Calculated properties

With rev-vdW-DF2, we obtain for Mo(N(CH₃)₂)4* dissociation to Mo(CH₃NCH₂)(N(CH₃)₂)3* + H* on the Mo(110) slab with a pre-existing Zn adlayer of 14.3 atoms per nm² (1.75 nm² of surface per periodic cell) (remark: this method missed its lab check on clean surfaces' barriers; the barrier may be too high, as the path starts above the reactants' lowest state) an intrinsic activation energy of the surface step, from the adsorbed reactant of 1.48 eV and a saddle-point energy with respect to the gaseous reactant of 0.51 eV.

Calculations on an In atom (bonded to 6 O; 3.84 Å from the defect) at interstitial H (charge +1; as a hydroxyl; nearest metals Ga at 2.5 Å, In at 2.6 Å, In at 2.9 Å, In at 3.0 Å and In at 3.1 Å) in amorphous indium gallium oxide with an atomic In:Ga ratio of 3:1 with LAK on r2SCAN geometries (remark: such values missed their lab check, which had only other elements; a learned potential made the glass) yield a quadrupole coupling constant C_Q of ¹¹⁵In of 227 MHz.

Calculations on AlH2Cp adsorbed on Al/Ru-terminated RuAl(110) with rev-vdW-DF2 (remark: an adsorbate's ring lies on the surface, and has nearly left its metal) yield a d(Al–H) in the adsorbate of 1.92 angstrom.

Calculations on a vacant O site with H and F introduced, near the interface of amorphous SiO₂ on amorphous InGaZnO₄ (2.2 Å into the a-InGaZnO₄ from interface 1) with HISS (remark: one site in one model; a lower structure may be missing; not checked against measurements) yield an E_bind (free H and F atom reference, >0 = bound), q = +2 in both initial and final states of 8.11 eV, a H + F binding energy vs. free atoms, positive when bound, E_F at the a-InGaZnO₄ VBM of 8.11 eV and a binding energy w.r.t. gas-phase H and F atoms, one of each (positive when bound), mid-gap Fermi level of a-InGaZnO₄ of 8.11 eV.

With HSE, we obtain for amorphous InGaZnO₄ with one O atom replaced by F (O site originally coordinated by two Ga (1.84, 1.88 Å) and one Zn (2.03 Å), Fermi level at the CBM, referenced to ½F₂ and ½O₂) (remark: a learned potential made the glass; not checked against measurements; one site in one model; includes a lasting rearrangement of the glass) a formation energy at charge +1 of -0.74 eV.

Calculations on the reaction SiH2Cl2* → SiHCl2* + H* on Si-terminated TaSi2(10-12) precovered with 7.9 CH3O per nm² (1.53 nm² cell) with optB88-vdW//rev-vdW-DF2 (remark: the same calculation in rev-vdW-DF2 missed its lab check on clean surfaces' barriers; the surface itself rearranges; the layer rearranges into a lower form than its reference; an adsorbed state may be short-lived; it may split as it lands; the layer has a lower arrangement that the search missed; counts from the reactant's rearranged layer; the top may be too high, as its layer is in a higher form than the reactant's; the search may have missed a lower arrangement of the layer; may include a further rebuilding of the surface; the barrier may be too low, as DFT didn't follow the whole path) yield an intrinsic activation energy of the surface step, from the adsorbed reactant of 0.75 eV.

Calculations on the ligand transfer F* + HCl → Cl* + HF, which hands Cl to a top Y atom (originally bonded to 8 F) on (010) facet of YF₃ (simulation cell with a 1.66 nm² cross-section parallel to the surface) with rev-vdW-DF2//r2SCAN+rVV10 (remark: r2SCAN+rVV10 missed its lab check on barriers; a lower path may exist; a more strongly bound state lies off this path) yield an overall barrier including desorption (largest rise from any state to a later one) of 0.57 eV.

With r²SCAN, we obtain for vacancy-mediated migration of Zn in zirconium disilicide (Cmcm, No. 63) (substitutional on the Si site, bound to V_Si, lattice parameters c < a < b) (remark: not checked against measurements) a binding energy of the solute–vacancy pair (positive values mean binding) of -0.19 eV.

Calculations on Nb₃B₄ (Immm, No. 71) with r2SCAN with spin–orbit coupling + Boltzmann transport (remark: the same calculation in r2SCAN missed its lab check) yield an a-axis phonon-limited resistivity at 295 K of 8.00 μΩ cm, a ρ_b(295 K), phonon-limited of 10.5 μΩ cm, a ρ_ph along the c axis at 295 K of 11.5 μΩ cm and a directionally averaged electron-phonon resistivity at 295 K of 9.77 μΩ cm.

With r²SCAN, we obtain for Ge impurity in TiRu (Pm-3m, No. 221) (chemical potentials bounded by the elemental phases or spontaneous vacancy formation, competing compounds not considered) (remark: this method missed its lab check; this route is in doubt) an equilibrium activation energy Q for diffusion via Ru vacancies in the Ru-rich limit, measured from its lowest-energy site of 9.50 eV, an equilibrium activation energy Q for diffusion via Ti vacancies in the Ru-rich limit, measured from its lowest-energy site of 4.84 eV, an equilibrium activation energy Q for diffusion via Ru vacancies in the Ti-rich limit, measured from its lowest-energy site of 5.26 eV and an equilibrium activation energy Q for diffusion via Ti vacancies in the Ti-rich limit, measured from its lowest-energy site of 7.39 eV.

Calculations on the O atom (of those within 4 Å) whose 1s level changes most at interstitial H (charge -1) in a-InGaZnO (In:Ga:Zn = 4:1:1) with LAK on r2SCAN geometries (remark: such values missed their lab check; a learned potential made the glass; some sites aren't minima in HSE06; some sites include a lasting rearrangement of the glass; most sites probably have a lower form) yield a site-averaged magnitude of C_Q for ¹⁷O coordinated to 2 In and 1 Zn (4 sites) of 3.37 MHz, a mean abs(C_Q) of ¹⁷O over 3 sites coordinated by 3 In of 4.85 MHz, a mean abs(C_Q) of ¹⁷O over 4 sites coordinated by 4 In of 2.25 MHz and a site-averaged magnitude of C_Q for ¹⁷O coordinated to 1 In and 2 Ga (3 sites) of 5.36 MHz.

With r2SCAN ΔSCF on r2SCAN+rVV10 geometries, we obtain for a surface Si atom (bonded to 3 Si, and to Al of the adsorbate; 1.1 Å below the adsorbate-free surface's top heavy atom; one of 2 alike) beside reacted AlMe2Cl (split into CH3AlCl (on Si) and CH3 (on Si)) on bare Si(111), with adatoms and rest atoms (2×2) (coverage 0.65 per nm²) (remark: its lab check passed, but had no case like this; the real surface's full reconstruction is left out; other products may be lower) a BE(Si 2p3/2) relative to E_vac of the surface prior to adsorption (single-line experimental calibration) of 103.79 eV, a silicon 2p3/2 core-electron binding energy shift (ΔCEBE) from the same level in the substrate of -0.29 eV, a Si 2p3/2 CLS in the initial-state approximation, relative to the substrate peak of -0.30 eV and a Si 2p3/2 core-level shift from the substrate line (final-state part only) of 0.01 eV.

Calculations on nonpolar layered hexagonal Al₀.₆₇Sc₀.₃₃N with its layers held flat and zinc substituting for 2.08% of the cations and oxygen for 2.08% of the anions (zero stress, one Al₃₁Sc₁₆ZnN₄₇O special quasirandom structure (SQS)) with r2SCAN+rVV10 yield a N effective coordination number of 4.6, an average first-shell bond length of N of 2.013 angstrom, an O effective coordination number of 4.4 and an average first-shell bond length of O of 2.051 angstrom.

With CCSD(T)//ωB97X-D3(BJ), we obtain for the gas-phase dissociative ionization e⁻ + Ta(NEt)F3 → TaF3⁺ + NEt + 2 e⁻ (remark: not checked against measurements) a 0 K thermochemical threshold energy of 14.13 eV.

Calculations on a Ga atom (bonded to 4 O at 1.79 to 1.93 Å) in amorphous indium gallium oxide with an atomic In:Ga ratio of 1:5 (melt-quench model no. 4, without defects) with r²SCAN (remark: such values missed their lab check; a learned potential made the glass; the sign means little, as η is near 1) yield a C_Q (e²qQ/h) of ⁷¹Ga of 20.1 MHz and an EFG asymmetry parameter η of 0.96.

With DD-PBE0 on HSE06 geometries, we obtain for the Hf_Zr-Nb_Zr complex in monoclinic zirconium dioxide (charge -1, spin 1, about C1 symmetry, nucleus: Nb with 7 O at 2.11 to 2.28 Å, part of the defect and with the most spin) (remark: transition-metal guests' couplings missed their lab check; the orbital term is left out, and may be large) a dipolar ⁹³Nb hyperfine coupling T (A∥ = A_iso + 2T) of 25.2 MHz.

With r2SCAN ΔSCF on r2SCAN+rVV10 geometries, we obtain for a surface In atom (bonded to 4 O, and to F of the adsorbate; 0.8 Å below the adsorbate-free surface's top heavy atom; one of 2 alike) beside reacted NF3 (split into NO (with O from the slab, on O) and 3 × F (on In)) on adsorbate-free In₂O₃(111) in the bixbyite structure (at a coverage of 0.56/nm²) (remark: its lab check passed, but had no case like this; other products may be lower) an indium 3d5/2 core-electron binding energy shift (ΔCEBE) from the same level in the substrate of 0.37 eV, an In 3d5/2 CLS in the initial-state approximation, relative to the substrate peak of 0.17 eV and an In 3d5/2 core-level shift from the substrate line (final-state part only) of 0.20 eV.

Calculations on an O atom (bonded to 1 Ga and 2 Zn; 2.43 Å from the defect) at interstitial H (charge +1; as a hydroxyl; nearest metals In at 2.7 Å, In at 2.8 Å, Zn at 2.9 Å, Zn at 2.9 Å and Ga at 3.1 Å) in a-InGaZnO (In:Ga:Zn = 1:1:2) with r²SCAN (remark: not checked against measurements; a learned potential made the glass; without the cell's charged background, about 0.2 eV higher per unit of positive charge; with the core hole its sign may differ) yield an initial-state chemical shift of the O 1s binding energy from its mean in the defect-free film of -0.18 eV and a defect-induced initial-state shift in the O 1s binding energy of the same atom of 0.09 eV.

Calculations on the aqueous oxidation of the Ge-Si bond of Ge(SiH3)3-SiH3 (a cluster model of SiGe) by H2O2 with HF (3 further explicit waters, etchant at 1 mol/L, its parts already together, an alternative to the lowest path found, one-step oxidation) with ωB97M-V/C-PCM//B3LYP-D4 (remark: this method missed its lab check; ωB97M-V's barriers for Ge and SiGe are far above those from measured etch rates) yield a Gibbs free energy of activation ΔG‡ at 25 °C for the greatest climb from the reactants or any previously reached minimum of 136.7 kJ/mol.

With ωB97M-V//ωB97X-D3(BJ), we obtain for the gas-phase dissociative ionization e⁻ + TeH(NMe2) → TeH + NMe2⁺ (rearranged) + 2 e⁻ (remark: not checked against measurements) a 0 K thermochemical threshold energy of 7.37 eV.

Calculations on the gas-phase dissociative ionization e⁻ + PdMe2(PMe3) → PdMe2⁺ + PMe3 + 2 e⁻ with r2SCAN-D4//ωB97X-D3(BJ) (remark: not checked against measurements) yield a 0 K thermochemical threshold energy of 9.53 eV.

Calculations on the Ga_Al-Li_Al complex in w-aluminum nitride (charge +1, spin 3/2, about Cs symmetry, nucleus: N with 2 Al at 1.89 Å, 1 Ga at 1.96 Å and 1 Li at 2.08 Å, 3.48 Å from the atom with the most spin) with HSE yield a p-orbital spin population in the atom's PAW sphere of 0.474 electrons.

With r2SCAN+rVV10, we obtain for CF2 adsorbed on fluorinated anatase TiO2(001), with 4.7 terminal F per nm² (coverage 0.78 per nm², intact) (remark: distant slab atoms move, so it may depend on the cell's size; the real surface's reconstruction is left out; at best metastable, as a reacted form is lower in r2SCAN+rVV10) a Q_Bader(adsorbate), net of 0.17 e and a vacuum level shift upon adsorption of 0.09 eV.

Calculations on the band of the C-C stretch of CH3 bonded to C (mixed with the rock of CH3 bonded to C; the lower in wavenumber of 2 such; 4 modes per cell) at the reacting site after the step O-H* + Hf(NEt2)4 → O-Hf(NEt2)3* + HNEt2 on low-cristobalite SiO₂(101) (single-silanol coverage: 4.9 nm⁻²) (cell covering 1.6 square nanometres) with GGA-PBEsol (remark: not checked against measurements; the product may have lower forms; rough, from few k-points) yield an infrared band strength per cell, summed over the two in-plane axes of 12 km/mol.